Calculated properties

binary-encounter-Bethe (BEB) theory on G0W0 levels//ωB97X-D3(BJ) gives gaseous CH3F (name: fluoromethane) (remark: not checked against measurements) an E(σ_max) for electron-impact ionization of 96 eV.

r²SCAN gives an O atom (bonded to 3 Ga; 3.61 Å from the defect) at an O vacancy with one H 2.5 Å away (charge -1; as H on metal; the missing O was bonded to 3 Ga; the metals nearest to the vacant site are Ga at 1.1 Å, Ga at 1.6 Å, Ga at 2.5 Å, Ga at 3.1 Å and Ga at 3.4 Å) in amorphous Ga2O3 (remark: not checked against measurements; a learned potential made the glass; metals trap two of the electrons; without the cell's charged background, about 0.2 eV higher per unit of positive charge; with the core hole its sign may differ) an initial-state O 1s core-level binding energy shift relative to the O average in the defect-free film of -0.06 eV and an initial-state O 1s core-level shift (CLS) from the same atom's binding energy in the pristine structure of 0.11 eV.

HSE gives a complex of the O self-interstitial and an Y-on-Al substitution in alpha-Al2O3 [R-3c] (charge +2, spin 1, about C1 symmetry, nucleus: O with 3 Al at 1.80 to 1.89 Å and 1 Y at 2.21 Å, 2.16 Å from the atom with the most spin) an oxygen-17 hyperfine interaction tensor eigenvalue closest to zero of -6.15 MHz, an oxygen-17 hyperfine interaction tensor eigenvalue with the middle absolute value of -6.58 MHz, a ¹⁷O A-tensor eigenvalue of largest magnitude of -63.0 MHz and a core-polarization contribution to the ¹⁷O isotropic hyperfine coupling constant of 15.7 MHz.

GGA-PBEsol predicts that an Os monomer at a B step, the kind with triangular microfacets, on Os(0001) (remark: the same calculation in r2SCAN+rVV10 missed its lab check on metal adatoms) has an E_ads(step foot) relative to the gas-phase atom (negative = exothermic) of -8.173 eV.

PBEsol ΔSCF on r2SCAN+rVV10 geometries gives a Cl atom (bonded to Si; accepting 2 H bonds from O; Cl-Si 2.25 Å) of intact adsorbed SiH2Cl2 on OH-terminated MgO(111) with a bridging OH density of 13.1 nm⁻² (coverage 1.09 × 10¹⁴ cm⁻²) (remark: its lab check passed, but had no case like this; at best metastable, as a reacted form is lower; a bond of the surface opens) a BE(Cl 2p3/2) relative to E_vac of the surface prior to adsorption (single-line experimental calibration) of 201.64 eV.

HISS gives a substitutional Pt impurity in diamond (C) (overall spin moment 0 μB when the defect charge is +2, 1 μB when it is +1) a total mass-weighted distortion ΔQ (+2/+1) of 1.68 amu^½ Å and a peak atomic displacement for the +2/+1 charge-state pair of 0.12 Å.

r2SCAN with semicore states gives a Zn atom (bonded to 4 O at 1.84 to 2.24 Å) in amorphous Ga-Zn oxide (Ga:Zn = 1:2) (defect-free, quenched sample 7) (remark: such values missed their lab check; a learned potential made the glass) a ⁶⁷Zn quadrupole coupling C_Q (eQV_zz/h) of 42.6 MHz.

RPBE//rev-vdW-DF2 gives the elementary step AlH(CH3)2* → AlH(CH3)* + CH3* on NiAl(110) (Al/Ni termination) precovered with 2.4 Cp per nm² (1.64 nm² surface supercell) (remark: the search may have missed a lower arrangement of the layer; any barrier to entering the layer is left out) an ETS relative to the gas-phase reactant of 0.10 eV.

harmonic transition-state theory on optB88-vdW//rev-vdW-DF2 gives TaCl5* → TaCl4* + Cl* over Al-terminated Al3Ta(110) in the presence of 5.0 C2H5 per nm² (1.4 nm² surface supercell) (remark: the same calculation in rev-vdW-DF2 missed its lab check on clean surfaces' barriers; the layer rearranges into a higher form than its reference, and a lower one may exist; no saddle was found on the path; may be too fast, as any rise to the separated fragments isn't counted) a log₁₀ of the forward rate constant kf (s⁻¹) at 200 °C of 4.4, a log₁₀ of the forward rate constant kf (s⁻¹) at 300 °C of 6.2, a log₁₀ of the forward rate constant kf (s⁻¹) at 400 °C of 7.4 and a log10 of the probability of reaction per impinging gas molecule at 300 °C, provided the layer does not block it of -5.7.

r²SCAN gives Cd-substituted AlSb (F-43m, 3.12% Cd occupancy on the Al site, 5.4×10²⁰ cm⁻³) (periodic dopant array, charge state q = 0, cell fixed to the undoped r2SCAN+rVV10 lattice, no SOC) (remark: not checked against measurements) an E_VBM − EF of the pure host at equal hole concentration with a homogeneous compensating background charge of 0.174 eV.

HSE gives Ni on Ti's site in rutile TiO2 [P42/mnm] (charge +1, spin 1/2, about C1 symmetry, nucleus: O with 1 Ni at 1.88 Å and 2 Ti at 1.90 to 2.10 Å, 2.6 Å from the atom with the most spin) (remark: this charge is never the stable one; the ground state is unsure) a PAW-sphere p spin population of the atom of 0.026 electrons.

HSE gives a regular O atom (as a self-trapping site) near the interface of amorphous HfO2 on amorphous InGaZn4O7 (interface 1, depth 3.7 Å into a-HfO2, 2 hafnium neighbors) (remark: one site in one model) a total spin magnetization in charge state +2 of 0.00 μ_B.

HSE predicts that Hf-site Zn near the a-HfO2/a-In3GaZn2O8 interface (interface 2, depth 2.5 Å into a-HfO2, 7 oxygen neighbors) (remark: one site in one model; a metastable level; includes a wider rearrangement of the stack; involves a charge at which the stack's own anions bond to each other; this method missed its lab check) has a defect level (0/-1) above EV of a-In3GaZn2O8 of 2.13 eV, a (0/-1) charge transition level below the CBM of amorphous In3GaZn2O8 of 0.13 eV, a defect level (0/-1) above EV of a-HfO2 of 2.07 eV and a (0/-1) charge transition level below the CBM of amorphous HfO2 of 3.48 eV.

HISS predicts that V_O defect in the interface region of Al2O3 on Si(001) (0.5 Å into the amorphous Al2O3 from interface 2, the lower (001) face of Si against Al2O3, at a site bonded to 1 Al + 1 Si, Fermi level at the VBM of Si, against O2 molecules) (remark: one site in one model; not checked against measurements) has an E_form(q = 0) of 5.19 eV.

r2SCAN+rVV10 predicts that the band of the symmetric Mo-O stretch of O bonded to C and two Mo (mixed with the Mo-C stretch of C bonded to Co, three Mo and O; one mode per cell) at the reacting site after the step CoCp(CO)2 → Co(C5H5)(CO)* + CO* on adsorbate-free Mo(110) (1.1 nm² supercell) (remark: such values missed their lab check in r2SCAN+rVV10; the product may have lower forms) has a harmonic wavenumber of 350 1/cm and a harmonic band position after H → D exchange of 353 1/cm.

RPBE//rev-vdW-DF2 predicts that Co(CH2CHCH2)(CO)3 adsorbed on the Si-terminated (111) face of CoSi2 after preadsorption of 2.7 N(CH3)2 species per nm² (1.49 nm² surface supercell) (remark: the same calculation in rev-vdW-DF2 missed its lab check on clean surfaces) has an adsorbate binding energy (negative = attractive) of 0.58 eV and a ΔE_ads relative to the clean surface (positive = weaker adsorption) of 0.29 eV.

HSE06 on r2SCAN geometries gives an O atom (bonded to 2 In and 2 Zn; 3.04 Å from the defect) at an O vacancy (charge +2; the missing O was bonded to 3 In; nearest metals In at 2.3 Å, In at 2.7 Å, In at 2.8 Å, Zn at 2.9 Å and Zn at 3.0 Å) in amorphous In-Zn-O with In:Zn = 2:1 (remark: such values missed their lab check; a learned potential made the glass; includes a lasting rearrangement of the glass) a ¹⁷O quadrupolar coupling constant C_Q of 3.95 MHz.

r2SCAN+rVV10 predicts that Y on Ge's site in Ge4SeS3 [P-1] (an ordered alloy, on the 2i site with 3 S neighbours at a mean 2.44 Å) has a QTAIM charge of the Y atom with the defect in the +1 charge state of 2.00 e.

HISS + one-dimensional multiphonon theory with HSE06 coupling predicts that a Pt-on-Zr substitution in monoclinic ZrO2 (M_tot = 1 μ_B at q = -1, M_tot = 0 μ_B at q = -2, metastable state at q = -2) (remark: one charge is never the lowest (negative U); depends on where the coupling is taken; such values missed their lab check badly, and real capture can be far faster) has a direct NMP electron capture cross section, 300 K, charge state -1 of 9.7e-18 cm².

ωB97M-V/C-PCM//B3LYP-D4 predicts that the wet-etch step in which aqueous H3PO4 breaks the Sn-O bond of Sn(OH)3-OZn(OH)(H2O)2 (cluster model of an IGZO- or ITO-type oxide of In, Ga, Zn or Sn) (3 additional explicit water molecules, 1 M etchant, pathway in which the metal first binds the incoming group) (remark: this method missed its lab check; the change with temperature is unreliable; the metal has fewer neighbors than in many solids, so may react far more easily than its film; the metal may hold too few waters; ωB97M-V's barriers on metals are below measured ones; forms with a further bridge, which can be much lower, were left out) has a base-10 logarithm of the per-bond Eyring rate in s⁻¹ at 80 °C and an etchant concentration of 1 mol L⁻¹ of 5.8 and a base-10 logarithm of the per-bond Eyring rate in s⁻¹ at 160 °C and an etchant concentration of 1 mol L⁻¹ of 7.1.

r2SCAN on HSE06 geometries predicts that a S-on-N substitution in AlN (charge 0, spin 1/2, about Cs symmetry, nucleus: N with 4 Al at 1.85 to 1.90 Å, 3.29 Å from the atom with the most spin) (remark: in a test radical the isotropic part was over 25% off the all-electron value) has an isotropic ¹⁴N hfcc of 33.5 MHz and an axial part b of the ¹⁴N hyperfine interaction (A∥ = a_iso + 2b) of 2.11 MHz.

r2SCAN ΔSCF on r2SCAN+rVV10 geometries predicts that an O atom (bonded to C and Ti; one of 2 alike) of intact adsorbed Ti(OMe)4 on adsorbate-free Cu(111) (coverage 1.14 × 10¹⁴ cm⁻²) (remark: its lab check passed, but had no case like this; the hole is probably overscreened in this small cell; a charge-transfer final state, so the main line may lie higher) has an O 1s binding energy (referenced to the Fermi level, calibrated to one measured line) of 531.69 eV.

DD-PBE0 on HSE06 geometries gives a complex of a Zr-on-Hf substitution and a N-on-O substitution in m-HfO2 (charge +2, spin 1/2, on the O site with 3 Hf at a mean 2.08 Å, about C1 symmetry, nucleus: Hf with 7 O at 2.03 to 2.26 Å, 3.1 Å from the atom with the most spin) (remark: the isotropic part lacks core polarization) a Hf-177 isotropic HFCC of 25.5 MHz and a ¹⁷⁷Hf anisotropic hyperfine parameter b (A∥ = a + 2b) of 2.69 MHz.

DLPNO-CCSD(T)/CBS//B3LYP-D4 plus ωB97M-V/SMD solvation gives the aqueous oxidation of the Si-Si bond of SiH2F-SiH3 (a silicon cluster model) by H2O2 with F⁻ (+3 explicit H2O, [preassociated etchant] = 1 M, stepwise oxidation) (remark: this method missed its lab check; no saddle was found, so a constrained structure stands in for it) a G_rel of the Si–O bond-forming, H-transfer transition state TS1 (25 °C, zero at separated reactants) of 43.0 kJ mol⁻¹.